formula  space group  system  method  remark  result  experimental value
Sr2CuO2Cl  R-3m  -  hybrid DFT (HSE06)  -  calculated direct band gap 4.28 eV; calculated E_g^SOC 4.15 eV  -
α′-Ga2S3  #9  -  r2SCAN, of the electrons alone, at long wavelengths  -  refractive index 2.361; birefringence 0.043  size of the birefringence 0.0239 (β, monoclinic, single crystal)
ZrH2P2O6  #164  -  r2SCAN+D4  -  modulus of elasticity in shear 26 GPa; Young's modulus of elasticity 65 GPa  -
Nd2AgSe  Cmcm  -  r2SCAN+rVV10  4f moments left out  net magnetic moment μ 0.00 μB/atom  -
chalcopyrite-type SnZnSb2  -  -  r2SCAN+rVV10  -  heat of formation -0.08 eV per atom  -
NbTa2S6  #12  -  r2SCAN+D4  -  modulus of elasticity in shear 24 GPa; Young's modulus of elasticity 61 GPa  -
Al2Sc6O  #225  -  DFT (r2SCAN)  -  modulus of elasticity in shear 44 GPa; Young's modulus of elasticity 112 GPa  -
PrB3O6  C2/c  -  the study of doping limits (r2SCAN, against HSE06's band edges)  -  n-type doping limit (E_CBM − E_F) 2.25 eV; p-type doping limit relative to the valence band maximum 1.20 eV  -
(201) olivine-type Cd2GeO4 surface  -  -  DFT (r2SCAN)  -  specific surface energy 1.00 J m-2  -
ZnV64Si31C32  #187  -  DFT (r2SCAN)  -  volume per atom 11.2 Å³ per atom  -
SrInN  P4/nmm  -  DFT (r2SCAN)  -  calculated electronic band gap 0.00 eV  -
Ni2W  #71  carbon at an interstitial site  DFT (r2SCAN)  -  binding energy E_b of one inserted C atom -1.09 eV; partial atomic volume of a single added C atom 6.8 Å3; ΔM_tot of the cell on adding one C atom 0.00 μ_B  -
GaMgY  #189  -  r2SCAN+rVV10  -  calculated electronic band gap 0.00 eV  -
ordered Sn0.25Ge0.75Te  #160  zinc at an interstitial site  r2SCAN+rVV10, against HSE06's band edges  -  E_C − E_D 0.20 eV; deepest defect level measured from the nearest band edge 0.03 eV  -
TaCsB2O6  #31  -  HSE06+D3  -  net magnetic moment μ 0.00 μB/atom  -
La5Ni2Cu5  Cmcm  interstitial H  DFT (r2SCAN)  -  binding energy E_b of one inserted H atom 0.87 eV; partial atomic volume of a single added H atom 3.9 Å3; ΔM_tot of the cell on adding one H atom -1.51 μ_B  -
Y2SiSe  #141  -  r2SCAN+rVV10  -  heat of formation -1.54 eV per atom  -
MgIn2S4  Imma  -  a fit to the RPA's screening (on r2SCAN's bands)  -  range-separation parameter μ 1.25 Å⁻¹  -
AuLiI4  #14  -  r2SCAN+D4  -  exfoliation energy per unit area 11.4 meV/Å^2  -
NbS3-I  P-1  -  vdW-DF3-opt2  -  net magnetic moment μ 0.00 μB/atom  -
ZB InP  -  zinc atom occupying an indium lattice site  a hydrogen-like model (on r2SCAN+rVV10's band mass)  a hydrogen-like estimate  E_A − E_V 0.04 eV; deepest defect level measured from the nearest band edge 0.04 eV  -
(11-1) PtNiGe2 surface  #11  ISPIN = 1  DFT (r2SCAN)  -  work function Φ 4.80 eV  -
CrInMgSe4  #74  neutral indium vacancy  DFT (r2SCAN)  -  total magnetic moment change ΔM upon vacancy formation 0.52 μ_B  -
Pd5B  #14  -  revTPSS  -  heat of formation -0.21 eV per atom  -
(0001) Zn2ScGe2 surface  #164  slab: large  DFT (r2SCAN)  -  r²SCAN ΔE_ads(H) -0.39 eV; r²SCAN ΔE_ads(Cl) -0.86 eV; r2SCAN adsorption energy of H relative to that of Cl 0.46 eV  -
GaCd2AgTe4  #82  -  r2SCAN+rVV10  -  net magnetic moment μ 0.00 μB/atom  -
K2SiAs2  Ibam  -  r2SCAN+rVV10  -  bulk modulus B 26 GPa  -
CdIr2Sm2  #71  -  DFT (r2SCAN)  -  volume per atom 22.1 Å³ per atom  -
hexagonal TaSi2  -  dilute Ir dopant  DFT (r2SCAN)  -  solution energy of Ir on the Si site 0.76 eV; E_sol(Ir_Si) at the solubility limit 2.24 eV; volume change per Ir atom substituting for Si 4.9 Å3; binding energy between a vacancy and substitutional iridium on the silicon site 0.47 eV  -
(110) PdZr4Si surface  #124  -  DFT (r2SCAN)  -  work function Φ 3.35 eV  -
Co2B  I4/mcm  (211) surface  DFT (r2SCAN)  -  r²SCAN adsorption energy E_ads of molecularly adsorbed H2O -0.67 eV  -
KPb2C2O6F  #194  -  r2SCAN+rVV10  -  bulk modulus B 60 GPa  -